First-principles data

## CsF$_{6}$Na$_{2}$Tl [R3, rhombohedral]
r2SCAN shifted to the HSE06 gap results
ordinary index n$_{o}$ at 589 nm (E ⊥ c): 1.51
refractive index along the c axis at 589 nm: 1.50

## K$_{3}$PuO$_{4}$(OH)$_{2}$·2H$_{2}$O [P2$_{1}$/c, monoclinic]
r2SCAN shifted to the HSE06 gap results
n at 589 nm along the indicatrix axis 43° from the crystallographic c axis: 1.64
refractive index n$_{b}$ at 589 nm: 1.78
n(589 nm) at 14° from the a axis: 1.83

## C$_{16}$H$_{20}$N$_{2}$O$_{6}$ [P$\bar{1}$, triclinic]
r2SCAN+rVV10 shifted to the HSE06 gap results
n(589 nm) at 19° from the b axis: 1.53
n at 589 nm along the indicatrix axis 29° from the crystallographic c axis: 1.78
n(589 nm) at 44° from the a axis: 1.98

## KP$_{5}$ [Pmc2$_{1}$, orthorhombic]
r2SCAN+rVV10 shifted to the HSE06 gap results
refractive index for 589 nm light polarised parallel to the a-axis: 3.17
refractive index n$_{b}$ at 589 nm: 2.75
refractive index along the c axis at 589 nm: 3.50